Calculated properties

Hg3 S4 Sn1 (space group #215), +2% (001) biaxial strain, out-of-plane dimension fixed
functional: v2-sregTM
calculated smallest direct gap: 1.090 eV

Fe2 Ni1 Pt1 Sn4 V4 (space group #82)
functional: r2SCAN
calculated smallest direct gap: 0.722 eV